Calculated properties

Calculations on Mn3Pt (P-4m2) with SevenNet-l3i5 (machine-learned potential) (remark: doubtful) yield a heat of formation of -0.03 eV per atom.
With PBE, we obtain for Li<sub>7</sub>NbO<sub>6</sub> (R3, no. 146) (+1% biaxial strain in the (0001) plane) a reciprocal of the direction-averaged inverse hole effective mass of 1.201 m0.
With PET-OMat-S (machine-learned potential), we obtain for MgMn<sub>2</sub>Se<sub>3</sub> (Cmcm, no. 63) a bulk modulus B of 44 GPa.
With PBE, we obtain for BaHgF<sub>2</sub>Cl<sub>2</sub> (R-3m, no. 166) a V/N of 27.5 A^3/atom.